Calculated properties

La2Ru [Pnma], (001) surface by r²SCAN → WF 2.5 eV